Computed values

At the DFT-r2SCAN level, orthorhombic IrPt<sub>2</sub> [Cmcm, no. 63] shows a mass density of 21.61 g/cm³, an energy above the convex hull of competing phases of 79 meV atom⁻¹, a cohesive energy (E<sub>coh</sub>) of 6.08 eV/atom and an electronic density of states at the Fermi level N(E<sub>F</sub>) of 1.31 per eV per atom. According to r2SCAN+rVV10 with HSE06 band edges, the orthorhombic Cs<sub>2</sub>P<sub>3</sub>(001)/cubic CaO(100) interface has a barrier height for holes going from Cs<sub>2</sub>P<sub>3</sub> to CaO of 3.38 eV and a barrier height for electrons going from CaO to Cs<sub>2</sub>P<sub>3</sub> of -0.539 eV. At the r2SCAN+rVV10 level, a film of cubic TaC(100) on cubic TiC(100) shows a separation work of 4.38 J/m2, a shortest distance across the interface of 2.16 angstrom and a ΔΦ (TaC relative to TiC) of -0.890 eV. At the r2SCAN+rVV10 level, a film of cubic YB<sub>12</sub>(100) on orthorhombic Ti<sub>6</sub>Ge<sub>5</sub>(010) shows a separation work of 3.31 J/m2, a shortest distance across the interface of 2.04 angstrom and a ΔΦ (YB<sub>12</sub> relative to Ti<sub>6</sub>Ge<sub>5</sub>) of 1.12 eV.